* Y<sub>4</sub>AlGaN<sub>6</sub> in P-3m1, No. 164, m/n superlattice, m = 1, n = 1: GGA-PBEsol hole mass (harmonic mean over directions) 0.494 m_e
* PbHgSTe in P3m1, No. 156: r²SCAN volume 35.0 Å³/atom